Simulation summary

Within a mean-field microkinetic model on optB88-vdW//rev-vdW-DF2 (worse than guessing on published processes), thermal ALD of CuAl on Al/Cu-terminated η2-CuAl(001) (axes b < c < a) from Cu(hfac)(cod), then Al(CH3)3 (doses: 10 Pa for 2 s then 100 Pa for 10 s, with 5 s purges, cod: 1,5-cyclooctadiene, hfac: hexafluoroacetylacetonate) (remark: this model missed its lab check; the precursor already loosens a ligand as it lands; the model has no sink for the precursor's carbon, so any that stays limits growth; saturation is unsure, as dense layers rebuild the surface; no growth of CuAl, with solid Al2O3 favoured; that may be false, as this functional puts deposition too far uphill; not yet steady) is found to have a net Al growth per cycle (300 °C) of 0.016 atoms/nm² and a net Cu growth per cycle (300 °C) of 0.00 atoms/nm².

Within a mean-field microkinetic model on RPBE//rev-vdW-DF2 (worse than guessing on published processes), thermal ALD of NiAl on Al-terminated NiAl(100) using Ni(CO)4 followed by AlH3(N(CH3)3) (doses: 10 Pa for 2 s then 100 Pa for 10 s, with 5 s purges) (remark: this model missed its lab check; growth from the precursor alone may be false; the model has no sink for the precursor's carbon, so any that stays limits growth; saturation is unsure, as dense layers rebuild the surface; the cycles deposit an excess of the co-reactant's metal, off the film's composition, with solid C favoured; the co-reactant alone keeps depositing its own metal; not yet steady) is found to have a net Al growth per cycle (200 °C) of 70000 atoms/nm² and a net Ni growth per cycle (200 °C) of 2.6 atoms/nm².

Within a mean-field microkinetic model on optB88-vdW//rev-vdW-DF2 (worse than guessing on published processes), the ZrF4 → AlCl3 → H2 thermal ALD cycle for ZrAl3 on Al-terminated D0₂₃-ZrAl3(110) (doses: 10 Pa for 2 s then 100 Pa for 10 s then 100 Pa for 10 s, with 5 s purges) (remark: this model missed its lab check; no growth of ZrAl3, with solid ZrCl2 favoured; that may be false, as this functional puts deposition too far uphill) is found to have a net Al growth per cycle (200 °C) of 0.00 atoms/nm² and a net Zr growth per cycle (200 °C) of 0.00 atoms/nm².

thermal ALD of CuAl2 on Al-terminated θ-CuAl2(001) from Cu(hfac)2, then AlI3, then H2 (doses: 10 Pa for 2 s then 100 Pa for 10 s then 100 Pa for 10 s, with 5 s purges, hfac: hexafluoroacetylacetonate) was studied in a mean-field microkinetic model on optB88-vdW//rev-vdW-DF2 (worse than guessing on published processes) (remark: this model missed its lab check; the precursor already loosens a ligand as it lands; the model has no sink for the precursor's carbon, so any that stays limits growth; saturation is unsure, as dense layers rebuild the surface; no growth of CuAl2, with solid C favoured; that may be false, as this functional puts deposition too far uphill; not yet steady), where its net Al growth per cycle (100 °C) equals -0.013 atoms/nm².

thermal ALD of Ni2Al3 on Al-terminated Ni2Al3(10-11) from NiCp(NO), then Al(CH3)3 (doses: 10 Pa for 2 s then 100 Pa for 10 s, with 5 s purges) was studied in a mean-field microkinetic model on r2SCAN+rVV10//rev-vdW-DF2 (worse than guessing on published processes) (remark: this model missed its lab check; growth from the precursor alone may be false; the model has no sink for the precursor's carbon, so any that stays limits growth; no growth of Ni2Al3, with solid C favoured; that may be false, as this functional puts deposition too far uphill; the co-reactant alone keeps depositing its own metal), where its net Al growth per cycle (300 °C) equals 0.00 atoms/nm² and its net Ni growth per cycle (300 °C) equals 0.00 atoms/nm².